First-principles data

| formula | case | functional | remark | ²⁹Si isotropic hyperfine coupling constant [MHz] | silicon-29 dipolar hyperfine coupling constant (A∥ − A_iso)/2 [MHz] |
|---|---|---|---|---|---|
| 4H-silicon carbide | Au incorporated on the Si sublattice (Au_Si), 4H polytype, charge -2, spin 1/2, on the hexagonal site of Si, about Cs symmetry, nucleus: Si with 4 C at 1.80 to 1.91 Å, 3.07 Å from the atom with the most spin, mean of 2 alike | PBEsol on HSE06 geometries | the isotropic part lacks core polarization | -13.6 | -0.60 |
| Si (silicon) | In–S defect pair (In_Si–S_Si), charge 0, spin 1/2, about C3v symmetry, nucleus: Si with 4 Si at 2.35 to 2.37 Å, 3.76 Å from the atom with the most spin, mean of 6 alike | DFT-HSE06 | probably depends on the cell's size; the isotropic part lacks core polarization | -18.8 | -0.97 |